Simulation summary

Crystal & Space group & Functional & Result \\
\hline
BaSrScNbO6 & F-43m & hybrid DFT (HSE06) & formation energy per atom -3.23 eV per atom \\
RbCuCl2F & C2/c & hybrid DFT (HSE06) & calculated Eg 3.31 eV \\
Pr2Tc3O9 & P-3c1 & DFT (r2SCAN) & formation energy per atom -2.38 eV per atom \\
Ta2WCu2Si2 & I4/mmm & DFT-PBE & formation energy per atom -0.28 eV per atom \\